First-principles data

## In₄NP₃ [P3m1]
HSEsol results
calculated energy band gap: 0.00 eV

## BeZnSeTe [Pmm2], +1% uniaxial strain along [001]
PBEsol+U+SOC results
calculated energy band gap: 1.32 eV

## Pb₂Rh [Fm3̄m]
HSE06 results
calculated energy band gap: 0.00 eV
experimental value: Pb2Rh (C16, I4/mcm): band gap 0 eV (a metal, no gap)

## AgBaFSe [P4/nmm]
HSE06 results
calculated energy band gap: 2.27 eV

## sperrylite (platinum diarsenide)
HSE06 results
calculated energy band gap: 0.68 eV
experimental value: band gap 0.5 eV (polycrystal, thermal gap, approximate, sintered sample, resistivity vs temperature)

## Be₄CdS₂Se₃ [Imm2], -3% strain applied along the [010] axis
HSE06 results
calculated energy band gap: 2.87 eV

## Si₆Ti₂W [C222]
HSE06 results
calculated energy band gap: 0.00 eV

## AlBN2 [R3m], +1.6% uniaxial strain along [0001], other dimensions held
HSE06 results
calculated energy band gap: 4.42 eV